compound, symmetry, system, theory, ΔEf [eV/atom]
In31AsTe32S16, Cm, -, HSEsol, -0.4
Cd5Se4S, R3m, -, r2SCAN meta-GGA, -0.8
Ga1 N2 Y1, No. 26, -, HSE06 hybrid DFT, -1.0
Fe1 P4 Si4, No. 1, -, r²SCAN+rVV10, -0.3
Ga1 Si1 Ta2, No. 194, nonmagnetic calculation, r2SCAN meta-GGA, -0.1
Ta3 Te2, No. 139, -, r²SCAN+rVV10, -0.3
Bi3 Hf4 Sb1, No. 99, nonmagnetic calculation, r²SCAN+rVV10, -0.3
Ge3 Rh1 Sr1, No. 107, -, r2SCAN meta-GGA, -0.6